At the r2SCAN+rVV10 level, the reaction SiH2(g) → SiH2* (addition to dangling bonds; the Si atom bridges the two sites) at the two atoms of one dimer (bare Si and bare Si) on otherwise Cl-covered Si(001)-2×1 (2.36 nm² cell) (remark: a structure isn't fully relaxed) shows a change in zero-point energy from the separated reactants to the product of 0.16 eV.
At the r2SCAN+rVV10 level, the etch step (*Ge)GeF3 + HF(g) → *GeH + GeF4(g) (HF breaking the last Ge-Ge back bond; once the site has reacted with 2 HF) on H-covered Ge(111) with one adatom bound to each topmost Ge (1.25 nm² cell) (remark: may include the relief of strain in an etched pit; other bonds change too; the product probably lies well above its usual form) shows a ΔZPE of reaction (isolated reactants to isolated products) of -0.03 eV.
According to r2SCAN+rVV10, the reaction Si2H5* → SiH2* + SiH3* (decomposition of an adsorbed fragment; the group's SiH3 moves to a surface Ge atom that is three or more bonds from its site, and its Si atom bonds to a surface Ge atom that is two bonds from its site) at the two atoms of one dimer (Ge-Si2H5 and Ge-H) on otherwise clean 1 ML Ge/Si(001)-(2×1) (2.36 nm² cell) (remark: a state with two lone dangling bonds may have a lower, spin-polarized form) has a difference in zero-point energy between products and reactants (products minus reactants) of 0.02 eV.
At the r2SCAN+rVV10 level, the reaction Cl* + H* → HCl(g) (recombinative desorption) at neighbouring atoms of two dimers in one row (Si-Cl and C-H) on otherwise clean Si(001)-2×1 (2.36 nm² cell) (remark: a state with two lone dangling bonds may have a lower, spin-polarized form; other bonds change too; the surface rearranged as it relaxed) shows a zero-point energy correction to the reaction energy to the separated products of -0.15 eV.
According to r2SCAN+rVV10, the ligand transfer O* + Hhfac → O-H* + hfac*, which hands hfac to a top Cu atom (originally bonded to 1 O) on Cu₂O (111) surface, no adsorbates (1.24 nm² cell) has a ΔE_ZPE for the reaction, from isolated reactants to product of -0.03 eV.
At the r2SCAN+rVV10 level, the ligand transfer F* + AlCl3 → Cl* + AlFCl2, which hands Cl to a top Hf atom (originally bonded to 5 F and 3 O) on F-terminated m-HfO₂(1̄11) (18.3 F nm⁻²) (1.31 nm² cell) (remark: other bonds change too; the starting site has a lower form; the surface is metastable, as it has a lower form) shows a ΔZPE of reaction (separated reactants → separated products) of 0.00 eV.
At the r2SCAN+rVV10 level, the etch step *ReBr + *Br → ReBr2(g) (the Re is an adatom, and takes Br from the terrace) on Re(0001) with 1.0 Br per nm² on its terrace (1.05 nm² cell) (remark: the open-shell product is less sure) shows a zero-point correction to the reaction energy to the separated products of -0.03 eV.
At the r2SCAN+rVV10 level, the reaction Si (adatom) + Ga (top layer) → Si (top layer) + Ga (adatom) (an adatom's exchange into the top layer) on clean GaN(112̄0) surface (1.14 nm² cell) shows a difference in zero-point energy between products and reactants (products minus reactants) of 0.05 eV.